An O atom (neighbours Zn at 2.02 Å (which has 5 O), Zn at 2.13 Å (5 O), In at 2.17 Å (5 O), In at 2.19 Å (5 O); 2.45 Å from the defect) at an O vacancy (charge 0; the missing O was bonded to 2 In and 3 Zn; nearest metals Zn at 2.0 Å, In at 2.0 Å, Zn at 2.1 Å, In at 2.2 Å and Zn at 2.5 Å) in a-InZnO (In:Zn = 1:2) (1 eV smearing, energy calibration from the experimental ZnO peak position) was studied in r2SCAN with half a core hole (remark: such values missed their lab check; a learned potential made the glass; it may ionize in a larger cell), where its O K-edge XANES onset energy at σ = 0.25 Mb equals 531.00 eV, its normalized first moment of the O K-edge XAS spectrum over 528–548 eV equals 538.49 eV, its oxygen K-edge absorption peak energy (1st of 2 peaks) equals 533.2 eV and its E_peak (O K-edge XAS, 2nd of 2 peaks) equals 541.0 eV.
Within hybrid DFT (HSE06), the N_O defect in HfO₄Zr (Pc, #7) (O site, 2 Hf + 2 Zr neighbours at a mean 2.19 Å, net moment 0 μB at charge +5 and 1 μB at charge +4, metastable form at charge +5) (remark: it has rearranged away from the named sites; one charge is never the lowest (negative U); an unsure charge correction; a lower structure may be missing; the host also self-traps holes; such barriers missed their lab check, and real ones can be far lower) is found to have a classical hole trapping barrier from configuration-coordinate potential energy curves, defect charge +4 before capture of 0.20 eV and a Marcus barrier for hole capture in charge state +4 of 0.19 eV.
An O atom (bonded to 2 In and 1 Zn; 2.83 Å from the defect) at interstitial H (charge +1; as a hydroxyl; nearest metals In at 2.5 Å, Ga at 2.6 Å, Zn at 2.6 Å, In at 2.6 Å and In at 2.7 Å) in a-InGaZnO (In:Ga:Zn = 3:1:1) was studied in HSE06 on r2SCAN geometries (remark: such values missed their lab check; a learned potential made the glass), where its ¹⁷O QCC (C_Q) equals 4.58 MHz.
Within r2SCAN+rVV10, (0001)-oriented wurtzite-type Zn₀.₆₇Mg₀.₃₃O between Zr-terminated ZrB₂(0001) electrodes at zero bias (8 cation planes thick, ordered alloy with zigzag chains of the rarer cation, AlB2-type ZrB2 strained to fit the film, single domain, at the interface that the polarization points toward) (remark: not checked against measurements; an interface reacted) is found to have an interlayer spacing between the last cation layer of the film and the first electrode layer of 3.17 Å, an electrode rumpling (first atomic layer) of 0.01 Å, an electrode Bader charge (half nearest the interface) of 11.47 e/nm², a mean QTAIM charge of the outermost O atoms in the film of -1.40 e and a max. height of film O above the film's terminating cation layer of 1.98 Å.
aqueous-phase scission of the gallium–phosphorus bond in Ga(OH)₂(H₂O)-PH₂ (a molecular model for GaP) by HF (4 extra explicit H2O, [etchant] = 1 M, incoming ligand coordinates to the metal first) was studied in ωB97M-V/SMD//B3LYP-D4 (remark: this method missed its lab check; includes the metal's uptake of water; the metal may hold too few waters), where its Gibbs energy of the first intermediate relative to the separated reactants, with the bond whole and no new group other than water on the metal, 25 °C equals 2.7 kJ mol⁻¹.
Within r2SCAN on HSE06 geometries, the Be_Si defect in 4H-CSi (4H polytype, charge 0, spin 1, on the hexagonal site of Si, about Cs symmetry, nucleus: C with 3 Si at 1.87 Å and 1 Be at 2.07 Å, with the most spin, mean of 2 alike) (remark: in a test radical the isotropic part was over 25% off the all-electron value) is found to have an isotropic HFCC for ¹³C of 35.9 MHz and an axial component b of the carbon-13 hyperfine tensor (A∥ = a + 2b) of 17.3 MHz.
Within PBEsol + harmonic transition-state theory on rescaled r2SCAN geometries and vibrations, an extra H atom in amorphous W36Si14N50 (mean over cells, no tunneling) (remark: not checked against measurements; a site's energy may be too low, if the glass itself settled; for H in metallic glasses such barriers are mostly above the measured ones; a learned potential made the glass; may be off by several orders of magnitude) is found to have a lg(D/(m²·s⁻¹)) at 25 °C of -32.5, a lg(D/(m²·s⁻¹)) at 100 °C of -27.3 and a lg(D/(m²·s⁻¹)) at 400 °C of -17.9.
diffusion of Re along the Ru(0001)–TiN(111) coincidence boundary, TiN being Ti-terminated (periodic interface cell with 16:13 surface cells, 13.9° between the lattices, TiN strain 0.3% × 0.3%) was studied in DFT (r2SCAN) (remark: this method missed its lab check; an idealized interface), where its excess energy of Re on a substitutional site over the most favorable Re configuration there equals 0.00 eV and its ΔE(Re_Ru–V_Ru) vs. the lowest-energy Re configuration there equals 1.71 eV.